First-principles data

[HSE06] B4 Co2 Ta1(001) (No. 71), d_slab = 12.4 Å (remark: doubtful: it includes the strain energy of another functional's geometry): γ_surf = 3.07 J m-2
[HSE06+D3] Hf1 Se6 Sn1 Zr1 (No. 146), 2D slab, 1-layer: valence band maximum below the vacuum level = 6.41 eV
[r²SCAN+SOC] PdNb2Te6, Ir substituting for Nb in a sheet, 1 in 6: electronic density of states near the Fermi level (within about 0.4 eV) = 0.294 states/eV per atom
[r²SCAN] Nb4Mo3Fe (Pmmm), Cr substituting for Mo (14-fold site), 1 in 12: electronic density of states near the Fermi level (within about 0.4 eV) = 0.745 states/eV per atom, spin polarization P close to the Fermi level = 5.09 %, largest local magnetic moment (spin contribution) = 2.167 Bohr magnetons
[HSE06] Cu1 Ge2 Hf1(100) (No. 129), d_slab = 7.5 Å: electronic density of states near the Fermi level (within about 0.2 eV) = 0.466 states/eV per atom
[HSE06] Ba1 F6 Si1(112̄0) (No. 166), d_slab = 14.4 Å: E_vac − E_CBM = 1.10 eV
[r²SCAN+D4] As1 Cd1 P1 Sr2(100) (No. 36), d_slab = 8.7 Å: valence band maximum below the vacuum level = 3.71 eV
[r²SCAN+rVV10] Ag4 Al1 Au5(110) (No. 123), d_slab = 4.2 Å: electronic density of states near the Fermi level (within about 0.2 eV) = 0.321 states/eV per atom
[r²SCAN+D3(BJ)-ATM] Al5 P1 Ru6(001) (No. 71), d_slab = 18.8 Å: work function φ = 4.74 eV
[HSE06] Ag2 Ba4 Ga1 (No. 166), neutral Ba vacancy (5-fold site), simulation box of 28 atoms: electronic density of states near the Fermi level (within about 0.4 eV) = 0.699 states/eV per atom
[PBEsol] Mo2 Ti1, (110)-oriented slab, ~11 Å thick, outermost Ti replaced by Nb: work function φ = 4.61 eV
[r²SCAN+SOC] Ta5W2 (R-3m), neutral Ta-on-W antisite, 28-atom cell: electronic density of states near the Fermi level (within about 0.4 eV) = 0.962 states/eV per atom
[r²SCAN+rVV10] Mo2CoNi (I4/mmm), neutral Mo-on-Co antisite, 32-atom cell: electronic density of states near the Fermi level (within about 0.4 eV) = 0.692 states/eV per atom, spin polarization P close to the Fermi level = 16.56 %, largest local magnetic moment (spin contribution) = 1.458 Bohr magnetons
[LDA] Ca1 Ni4 Si6(001) (No. 121), d_slab = 4.2 Å: calculated band gap Eg = 0.00 eV
[PBEsol] Ba2In5Ga3 (C222), Cd substituting for In (site 2 of 4), 1 in 15: electronic density of states near the Fermi level (within about 0.4 eV) = 0.300 states/eV per atom
[HSE06] Co3 Cu1 S8 (No. 148), Mn substituting for Co, 1-in-6 replacement: total spin magnetic moment of the cell = 4 Bohr magnetons, largest local magnetic moment (spin contribution) = 0.987 Bohr magnetons
[MS-PBEl] MgAg2TeSe4 (Imma), neutral Se-on-Ag antisite (site 1 of 2), 32-atom cell (remark: doubtful): electronic density of states near the Fermi level (within about 0.4 eV) = 0.264 states/eV per atom
[r²SCAN] Al1 Ga2 Sb3 (No. 186), neutral Sb vacancy (next to 3 Al and 1 Ga), 36-site supercell, all Δμ = 0 relative to the elemental phases: energy of formation = 3.79 eV
[HLE17] Al1 In1 S2(110) (No. 12), d_slab = 15.2 Å: E_vac − E_CBM = 5.43 eV
[HSE06] Hf1 N2 Ti2(100) (No. 71), d_slab = 7.7 Å (remark: doubtful: it includes the strain energy of another functional's geometry): γ_surf = 3.03 J m-2
[r²SCAN] Cu2 O4 Sc1 (No. 88): electronic density of states near the Fermi level (within about 0.4 eV) = 0.254 states/eV per atom, spin polarization P close to the Fermi level = 89.51 %, largest local magnetic moment (spin contribution) = 0.340 Bohr magnetons
[BEEF-vdW] Pd20Te7 (R-3), Pt substituting for Pd (site 3 of 4), 1 in 20 (remark: doubtful: it includes the strain energy of another functional's geometry): ΔE_sub = 0.47 eV
[PBEsol] O1 Ti2 Zn1(001) (No. 63), d_slab = 4.1 Å: work function φ = 3.49 eV
[r²SCAN] Hf1 S8 Ti1 Zr2 (No. 8), neutral S vacancy (site 6 of 8), simulation box of 24 atoms (remark: doubtful: the moment doesn't fit the electron count, so bands are partly filled on this k-mesh): total spin magnetic moment of the cell = 1.443 Bohr magnetons, largest local magnetic moment (spin contribution) = 0.259 Bohr magnetons
[r²SCAN] Sn1 Te2 Y3 (No. 15): electronic density of states near the Fermi level (within about 0.4 eV) = 0.315 states/eV per atom
[PBEsol] Ba2 Hf1 O8 Pb4 (No. 139): volume = 18.5 Å³/atom
[MACE-MPA-0 (machine-learned potential)] Co2 Ni1 Pt1 (No. 123), neutral N in an interstitial position, 32-site supercell, all Δμ = 0 relative to the elemental phases: energy of formation = 0.41 eV
[HISS] Ge1 Te1 (No. 69): calculated band gap Eg = 0.00 eV [observed: Ge1 Te1 (R3m): optical gap = 0.5 eV]
[r²SCAN] Pd7 Pt2(112̄0) (No. 162), d_slab = 7.1 Å: electronic density of states near the Fermi level (within about 0.2 eV) = 1.919 states/eV per atom
[LDA] Co1 Cu3 Rh2 Si6 Zr3 (No. 22): electronic density of states near the Fermi level (within about 0.4 eV) = 0.554 states/eV per atom
[PBEsol] Ca1 Ga1 Pd1 Zn1(112̄0) (No. 160), d_slab = 4.3 Å: work function φ = 3.90 eV
[r²SCAN] C1 La5 S4(110) (No. 87), d_slab = 12.9 Å: work function φ = 2.23 eV